Computed values

Calculations on TiCo2PdSi4 (space group Pm) with SevenNet-0 (machine-learned potential) yield a lowest optical phonon at the zone centre (negative if imaginary) of 71.10 cm⁻¹. Calculations on TiTa₂W₈ (space group C2/m) with PET-MAD-S 1.6 (machine-learned potential) yield a lowest optical phonon at the zone centre (negative if imaginary) of 96.90 cm⁻¹. Calculations on Sc₄AlC₂Pb (space group P-6m2) with DFT-HSE06 yield a lowest optical phonon at the zone centre (negative if imaginary) of 57.18 cm⁻¹. With DFT-r2SCAN, we obtain for Ag2CdSTe (space group P3m1) a lowest optical phonon at the zone centre (negative if imaginary) of 30.78 cm⁻¹. With DFT-PBEsol, we obtain for Mg₃Cd₃S₄Se₂ (space group P3m1) a lowest optical phonon at the zone centre (negative if imaginary) of 27.96 cm⁻¹, a mean electronic relative permittivity of 5.340 and a long-wavelength refractive index (mean over directions) of 2.311. With DFT-HSE06, we obtain for Ti₄InSnC₂ (space group P-6m2) a lowest optical phonon at the zone centre (negative if imaginary) of 70.48 cm⁻¹. Calculations on B3AlN4 (space group Amm2) with DFT-PBEsol yield a lowest optical phonon at the zone centre (negative if imaginary) of 309.1 cm⁻¹. With PET-MAD-S 1.6+D3(BJ) (machine-learned potential), we obtain for C₅₂H₄₆O₄ (space group P-1) (at 1 GPa) a lowest optical phonon at the zone centre (negative if imaginary) of 39.96 cm⁻¹. With PET-OMat-S (machine-learned potential), we obtain for NdZnIn3 (space group I4mm) a lowest optical phonon at the zone centre (negative if imaginary) of 17.53 cm⁻¹. Calculations on orthorhombic silicon diselenide (+3% biaxial strain in the (001) plane, other dimensions held) with r2SCAN+D3(BJ) yield a lowest optical phonon at the zone centre (negative if imaginary) of 41.67 cm⁻¹. Calculations on Ti₄Ag₃ (space group I4/mmm) with EAM (force field) yield a lowest optical phonon at the zone centre (negative if imaginary) of 54.09 cm⁻¹. With DFT-PBEsol, we obtain for W₂VO₆ (space group P4₂/mnm) (remark: doubtful) a lowest optical phonon at the zone centre (negative if imaginary) of 129.2 cm⁻¹. With SevenNet-0 (machine-learned potential), we obtain for YAu2Ga2 (space group P4/nmm) a lowest optical phonon at the zone centre (negative if imaginary) of 24.33 cm⁻¹. With rVV10, we obtain for C38H40Cl6N6O2S2 (space group P-1) a lowest optical phonon at the zone centre (negative if imaginary) of 34.00 cm⁻¹. Calculations on FePdSb (space group P4/nmm) with DFT-PBEsol yield a lowest optical phonon at the zone centre (negative if imaginary) of 72.90 cm⁻¹, a refractive index at 193 nm of 1.430 and an extinction coefficient at 193 nm of 2.185. With PET-OMAD-S (machine-learned potential), we obtain for Zr5W4 (space group I4/mmm) a lowest optical phonon at the zone centre (negative if imaginary) of 67.12 cm⁻¹.